First-principles data

Within HSE06, missing O atom with H added, near the boundary of amorphous SiO2 on amorphous InGaZnO4 (at a depth of 0.1 Å in amorphous SiO2 from interface 2) (remark: one site in one model; this method missed its lab check) is found to have an isotropic In-115 hyperfine coupling of the atom with the most spin (charge state -2) of 8063.9 MHz.
Within HSE06, an As-site vacancy near the interface of Al2O3 atop As-terminated In0.5Ga0.5As(001) (site 9.7 Å inside In0.5Ga0.5As from interface 1, where the upper (001) face of In0.5Ga0.5As, terminated by As, meets Al2O3, with 2 Ga and 2 In nearest neighbours) (remark: one site in one model; this method missed its lab check) is found to have an isotropic In-115 hyperfine coupling of the atom with the most spin (charge state +2) of 464.8 MHz.